PBE0-D3(BJ) gives the gas-phase reaction AlH2Cl → AlH2 + Cl (remark: not checked against measurements) a reaction enthalpy at 298 K of 489.5 kJ/mol and a reaction entropy at 298 K and 1 bar of 125 J/(mol K). ωB97M-V//PBE0-D3(BJ) predicts that the gas-phase reaction TiH(NMe2)3 → Ti(NMe2)2 + HNMe2 (remark: not checked against measurements; unsure, as CCSD(T) disagrees) has a reaction enthalpy at 298 K of 235.9 kJ/mol, a Gibbs energy of reaction at 298 K and 1 bar of 180 kJ/mol, a Gibbs energy of reaction at 500 K and 1 bar of 142 kJ/mol and a Gibbs energy of reaction at 700 K and 1 bar of 106 kJ/mol. CCSD(T)//PBE0-D3(BJ) predicts that the gas-phase reaction Sb(OEt)3 → SbH(OEt)2 + MeCHO (remark: not checked against measurements) has a reaction enthalpy at 298 K of 120.1 kJ/mol. r2SCAN-D4//ωB97X-D3(BJ) predicts that the insertion PtCl2(CO)2(g) + SiH2(g) → Pt(SiH2Cl)Cl(CO)2(g) (remark: the same calculation in ωB97M-V missed its lab check on transition metals' reaction enthalpies) has a reaction enthalpy at 298 K of -357.0 kJ/mol. PW6B95-D3(BJ)//ωB97X-D3(BJ) gives the gas-phase reaction Si(CH3)3(OCH3) + SiH3NHSiH3 → Si(CH3)3(N(SiH3)2) + CH3OH (second reactant: a molecular model of an imide bridge; surface modeled: silicon nitride) (remark: not checked against measurements) a reaction enthalpy at 298 K of 29.2 kJ/mol. PBE0-D3(BJ)//ωB97X-D3(BJ) gives the exchange reaction HfI<sub>4</sub>(g) + Al(CH<sub>3</sub>)<sub>2</sub>Cl(g) → HfClI<sub>3</sub>(g) + Al(CH<sub>3</sub>)<sub>2</sub>I(g) (remark: not checked against measurements) a reaction enthalpy at 298 K of -2.9 kJ/mol. PBE0-D3(BJ)//ωB97X-D3(BJ) gives the reaction Sn(CH<sub>3</sub>)<sub>4</sub>(g) + SiH<sub>4</sub>(g) → Sn(SiH<sub>3</sub>)(CH<sub>3</sub>)<sub>3</sub>(g) + CH<sub>4</sub>(g) (remark: not checked against measurements) a reaction enthalpy at 298 K of -49.2 kJ/mol. ωB97M(2)//PBE0-D3(BJ) predicts that the gas-phase reaction W(C6H6)2 → W(cyclo[CCHCHCHCHCH])(C6H6) + H (remark: not checked against measurements) has a reaction enthalpy at 298 K of 412.4 kJ/mol. r2SCAN-D4//PBE0-D3(BJ) gives the gas-phase reaction BH2Et → BH + C2H6 (remark: not checked against measurements; the program warned about an electronic state) a reaction enthalpy at 298 K of 372.9 kJ/mol. CCSD(T)//PBE0-D3(BJ) gives the gas-phase reaction RuOF → RuO + F (remark: not checked against measurements; the program warned about an electronic state; a ground state's spin is unsure; a large T1 diagnostic; spin-orbit coupling is treated only roughly) a reaction enthalpy at 298 K of 465.8 kJ/mol. r2SCAN-D4//ωB97X-D3(BJ) gives the gas-phase protolysis ScCp3 + HCOOH → Sc(HCOO)Cp2 + CpH (remark: the same calculation in ωB97M-V missed its lab check on transition metals' reaction enthalpies) a reaction enthalpy at 298 K of -129.6 kJ/mol. PW6B95-D3(BJ)//ωB97X-D3(BJ) predicts that the gas-phase protolysis IrF6 + N2H4 → Ir(NH2NH)F5 + HF (remark: the same calculation in ωB97M-V missed its lab check on transition metals' reaction enthalpies; spin-contaminated; strong spin-orbit coupling is left out) has a reaction enthalpy at 298 K of -235.8 kJ/mol. r2SCAN-D4//ωB97X-D3(BJ) predicts that the gas-phase abstraction Al(C2H5)3 + OH → Al(C2H4)(C2H5)2 + H2O has a reaction enthalpy at 298 K of -138.5 kJ/mol. ωB97M(2)//PBE0-D3(BJ) gives the gas-phase reaction HfCp2Cl2 + HF → HfCp2FCl + HCl a reaction enthalpy at 298 K of -7.9 kJ/mol. ωB97M-V//PBE0-D3(BJ) gives the gas-phase reaction TiH4 + HF → TiH3F + H2 (remark: not checked against measurements) a reaction enthalpy at 298 K of -233.6 kJ/mol, a Gibbs energy of reaction at 298 K and 1 bar of -231 kJ/mol, a Gibbs energy of reaction at 500 K and 1 bar of -229 kJ/mol and a Gibbs energy of reaction at 700 K and 1 bar of -228 kJ/mol. PBE0-D3(BJ) predicts that the gas-phase reaction ZnEt2 + HF → ZnEtF + C2H6 (remark: not checked against measurements) has a reaction enthalpy at 298 K of -112.3 kJ/mol and a reaction entropy at 298 K and 1 bar of -2 J/(mol K). CCSD(T)//PBE0-D3(BJ) gives the gas-phase reaction CH3C(NH)NH2 → NH2CNH + CH3 (remark: not checked against measurements) a reaction enthalpy at 298 K of 377.9 kJ/mol. PW6B95-D3(BJ)//ωB97X-D3(BJ) predicts that the gas-phase reaction HfCp2Cl2 + SiH(OSiH3)3 → Hf(Si(OSiH3)3)CpCl2 + CpH (second reactant: a molecular model of a hydride; surface modeled: silica) (remark: not checked against measurements) has a reaction enthalpy at 298 K of 181.3 kJ/mol. CCSD(T)//PBE0-D3(BJ) predicts that the gas-phase reaction POF3 → PF3 + O (remark: not checked against measurements) has a reaction enthalpy at 298 K of 541.5 kJ/mol. ωB97M(2)//PBE0-D3(BJ) gives the gas-phase reaction RhF5 → RhF4 + F (remark: not checked against measurements) a reaction enthalpy at 298 K of 151.1 kJ/mol. ωB97M(2)//PBE0-D3(BJ) gives the gas-phase reaction ZnMe(OiPr) → ZnHMe + Me2CO (remark: not checked against measurements) a reaction enthalpy at 298 K of 94.3 kJ/mol. PBE0-D3(BJ) predicts that the gas-phase reaction CoCp2 + HF → CoCpF + CpH (remark: not checked against measurements; a ground state's spin is unsure) has a reaction enthalpy at 298 K of 52.4 kJ/mol and a reaction entropy at 298 K and 1 bar of 55 J/(mol K). ωB97M(2)//PBE0-D3(BJ) gives the gas-phase reaction InH2(SH) → InH + H2S (remark: not checked against measurements) a reaction enthalpy at 298 K of 96.9 kJ/mol. r2SCAN-D4//PBE0-D3(BJ) gives the gas-phase reaction SiMe(OMe)3 + NH3 → Si(NH2)(OMe)3 + CH4 a reaction enthalpy at 298 K of -66.1 kJ/mol.